Calculated properties

formula & system & theory & remark & result \\
\hline
Al₂O₃-capped OsAl(110) in the CsCl structure, thin cap generated by melt-quench & film areal density 49×10¹⁴ cm⁻², averaged over 2 structural models, A = 102 Å² & r2SCAN & a learned potential made the layer; the bare face reconstructs in this cell & ⟨d(Al–Al)⟩ for adsorbate–substrate bonds 2.82 Å; mean Al-O nearest-neighbour distance for bonds between added atoms and the substrate 1.92 Å; mean Os-Al nearest-neighbour distance for bonds between added atoms and the substrate 2.70 Å; mean Os-O nearest-neighbour distance for bonds between added atoms and the substrate 2.23 Å \\
Al/IrAl(110), CsCl-type substrate, one adsorbed Al atom per cell & 101 Å² surface supercell & r2SCAN & - & ⟨d(Al–Al)⟩ for adsorbate–substrate bonds 2.84 Å; mean Ir-Al nearest-neighbour distance for bonds between added atoms and the substrate 2.39 Å \\
Al-terminated θ-CuAl2(110) with one adsorbed Al atom per cell & cut with its top layer 1.35 Å above the next (Al) layer, termination variant 1, 163 Å² surface cell & r2SCAN & - & ⟨d(Al–Al)⟩ for adsorbate–substrate bonds 2.87 Å \\
Al/RuAl(110), CsCl-type substrate, one adsorbed Al atom per cell & 101 Å² surface supercell & r2SCAN & - & ⟨d(Al–Al)⟩ for adsorbate–substrate bonds 2.83 Å; mean Ru-Al nearest-neighbour distance for bonds between added atoms and the substrate 2.39 Å \\
D022 Al3Hf(112) under a thin melt-quenched Al2O3 layer & film areal density 52×10¹⁴ cm⁻², averaged over 2 structural models, A = 116 Å² & r2SCAN & a learned potential made the layer & ⟨d(Al–Al)⟩ for adsorbate–substrate bonds 2.74 Å; mean Al-O nearest-neighbour distance for bonds between added atoms and the substrate 1.90 Å; mean Hf-Al nearest-neighbour distance for bonds between added atoms and the substrate 2.95 Å; mean Hf-O nearest-neighbour distance for bonds between added atoms and the substrate 2.18 Å \\